Crystal, Symmetry, Case, Theory, Remark, Result
YCuSnSe2S, #63, -, r²SCAN, has imaginary modes; without LO-TO splitting, highest phonon wavenumber at q = 0 (without LO–TO splitting) 282 cm⁻¹
CsSbO(OH)4, #2, -, r²SCAN, -, ΔH_f -1.40 eV atom⁻¹
BaSr3Ti4O12, I4mm, holes, r²SCAN+SOC, -, Seebeck coefficient α for a doping density of 1e+18/cm³ at 300 K 629 μV K⁻¹; Seebeck coefficient α for a doping density of 1e+19/cm³ at 300 K 432 μV K⁻¹; Seebeck coefficient α for a doping density of 1e+20/cm³ at 300 K 244 μV K⁻¹; Seebeck coefficient α for a doping density of 1e+21/cm³ at 300 K 110 μV K⁻¹
BaBi6O4(PO4)4, P-1, electrons, HSE06+SOC, -, maximum power factor divided by relaxation time at 300 K 10 ×10¹⁰ W/(m K² s); maximum power factor divided by relaxation time at 600 K 11 ×10¹⁰ W/(m K² s); maximum power factor divided by relaxation time at 900 K 11 ×10¹⁰ W/(m K² s)
YGaS3, #40, -, r²SCAN and r²SCAN+rVV10, signs depend on the cell's orientation, electronic contribution to the electro-optic coefficient r33 1.53 pm/V; electronic contribution to the electro-optic coefficient r23 -0.39 pm/V; electronic contribution to the electro-optic coefficient r13 -1.46 pm/V; electronic contribution to the electro-optic coefficient r51 -1.47 pm/V; electronic contribution to the electro-optic coefficient r42 -0.30 pm/V
AgIrCl2F4, #12, -, r²SCAN, "may be too low, without LO-TO splitting", maximum phonon frequency 603 cm⁻¹
CrVO4-type TiPO4, -, -, r²SCAN+U, -, mean on-site force constant Φ_ii of Ti 280 N/m; mean on-site force constant Φ_ii of P 994 N/m; mean on-site force constant Φ_ii of O 350 N/m
Sr2SiSe2S2, #11, p-type carriers, r²SCAN+SOC, -, Seebeck coefficient α for a doping density of 1e+18/cm³ at 600 K 673 μV K⁻¹; Seebeck coefficient α for a doping density of 1e+19/cm³ at 600 K 474 μV K⁻¹; Seebeck coefficient α for a doping density of 1e+20/cm³ at 600 K 277 μV K⁻¹; Seebeck coefficient α for a doping density of 1e+21/cm³ at 600 K 95 μV K⁻¹
NdBO3, #62, 600 K, r²SCAN, -, third-order anharmonic force in classically sampled thermal configurations as a percent of the harmonic force 19; percentage contribution of four-phonon processes to the scattering of heat-carrying phonons 14; percentage of lattice thermal conductivity from wave-like tunnelling 23
FeGa2Se4, #111, -, r²SCAN, -, r.m.s. amplitude of thermal vibration of Fe along the c-axis at T = 298 K 0.097 Å; Fe RMS displacement ⊥ c at 298 K 0.112 Å; r.m.s. amplitude of thermal vibration of Ga along the c-axis at T = 298 K 0.108 Å; Ga RMS displacement ⊥ c at 298 K 0.100 Å; r.m.s. amplitude of thermal vibration of Se along the c-axis at T = 298 K 0.101 Å; Se RMS displacement ⊥ c at 298 K 0.104 Å
Y6MnSi2S14, #143, -, r²SCAN and PBEsol+U, -, stiffness matrix element C15 -1.5 GPa
bazirite (BaZrSi3O9), -, 600 K, r²SCAN, -, "single-grain lattice thermal conductivity κ_l (a axis, 100 nm grain) 1.3 W m⁻¹ K⁻¹; intragranular κ_lat along the b axis (grain size 100 nm) 1.3 W m⁻¹ K⁻¹; c-axis lattice thermal conductivity of a single 100 nm grain 1.9 W m⁻¹ K⁻¹"
SrCaGa2N2, #99, -, r²SCAN, -, nearest-neighbour bond length d(Ga–N) 1.84 Å; nearest-neighbour bond length d(Sr–N) 2.52 Å; nearest-neighbour bond length d(Ca–N) 2.53 Å
ZrNb2C2, Immm, -, r²SCAN, -, temperature coefficient of resistivity at 300 K 0.44 % per K; specific electrical resistance at 77 K 1.7 micro-ohm cm; electrical resistivity ρ at 300 K of a 8 nm wire oriented along the most favourable of the three axes 21 micro-ohm cm; 300 K current-weighted mean free path of conduction electrons 10 nm; Drude scattering time τ at 300 K 17 fs; electronic thermal conductivity from the Wiedemann–Franz law at 300 K 42 W m⁻¹ K⁻¹
tetragonal Y2Ge2O7, -, free carriers (electrons), HSE06+SOC, -, maximum power factor divided by relaxation time at 300 K 2.8 ×10¹⁰ W/(m K² s); maximum power factor divided by relaxation time at 600 K 7.9 ×10¹⁰ W/(m K² s); maximum power factor divided by relaxation time at 900 K 14 ×10¹⁰ W/(m K² s)
NH4BPO4F, #198, free carriers (electrons), HSE06+SOC, -, Seebeck coefficient α for a doping density of 1e+18/cm³ at 900 K -563 μV K⁻¹; Seebeck coefficient α for a doping density of 1e+19/cm³ at 900 K -366 μV K⁻¹; Seebeck coefficient α for a doping density of 1e+20/cm³ at 900 K -180 μV K⁻¹
Ba2SrBi2, #36, p-type carriers, HSE06+SOC, -, maximum power factor divided by relaxation time at 300 K 4.0 ×10¹⁰ W/(m K² s); maximum power factor divided by relaxation time at 600 K 7.7 ×10¹⁰ W/(m K² s); maximum power factor divided by relaxation time at 900 K 11 ×10¹⁰ W/(m K² s)
CrV2MoO6, #146, 300 K, r²SCAN+U, -, phonon frequency below which 50% of the heat is carried 88 cm⁻¹; phonon frequency below which 90% of the heat is carried 212 cm⁻¹
SnSeS, P63mc, -, r²SCAN+rVV10, -, r.m.s. amplitude of thermal vibration of Sn along the c-axis at T = 298 K 0.146 Å; Sn RMS displacement ⊥ c at 298 K 0.086 Å; r.m.s. amplitude of thermal vibration of Se along the c-axis at T = 298 K 0.115 Å; Se RMS displacement ⊥ c at 298 K 0.106 Å; r.m.s. amplitude of thermal vibration of S along the c-axis at T = 298 K 0.116 Å; S RMS displacement ⊥ c at 298 K 0.104 Å
Ga4Cr2O9, #165, 600 K, r²SCAN+U, -, "lattice thermal conductivity κ_L 6.4 W m⁻¹ K⁻¹; lattice thermal conductivity κ_l in the absence of isotopic disorder 6.5 W m⁻¹ K⁻¹; phonon thermal conductivity for a grain size of 100 nm 4.5 W m⁻¹ K⁻¹; lattice component of thermal diffusivity 1.6 mm²/s; constant-volume volumetric heat capacity ρc_v 3.92 MJ/(m³ K); anharmonic linewidth/frequency (heat-capacity-weighted, %) 3.2"
ZnH2C4O4, C2/c, electrons, r²SCAN+SOC, -, maximum power factor divided by relaxation time at 300 K 9.2 ×10¹⁰ W/(m K² s); maximum power factor divided by relaxation time at 600 K 14 ×10¹⁰ W/(m K² s); maximum power factor divided by relaxation time at 900 K 15 ×10¹⁰ W/(m K² s)
Si, C2/m, at 600 K, r²SCAN, -, "lattice thermal conductivity κ_L 27 W m⁻¹ K⁻¹; lattice thermal conductivity κ_l in the absence of isotopic disorder 28 W m⁻¹ K⁻¹; phonon thermal conductivity for a grain size of 100 nm 13 W m⁻¹ K⁻¹; lattice component of thermal diffusivity 15 mm²/s; constant-volume volumetric heat capacity ρc_v 1.86 MJ/(m³ K); anharmonic linewidth/frequency (heat-capacity-weighted, %) 0.83"
Hg2BeTe3, #36, -, r²SCAN+rVV10 and r²SCAN, -, piezoelectric stress coefficient e_33 maximized over crystal orientation 0.14 C/m²; maximum d_33 over all directions 3.7 pC/N; max. shear d coefficient 8.5 pC/N; unsigned hydrostatic piezo coefficient d_h 0.9 pC/N; largest longitudinal open-circuit electric field per unit uniaxial stress 25.9 mV m/N; maximum k_t² 0.2 %
ZnGeAsP, Cc, -, HSE06+SOC, -, "σ/τ (undoped, best-conducting axis, 900 K) 0.00052 ×10¹⁸ per Ω m s; undoped σ/τ along the second-best conducting axis at 900 K 0.00050 ×10¹⁸ per Ω m s; undoped σ/τ along the least conducting axis at 900 K 0.00050 ×10¹⁸ per Ω m s"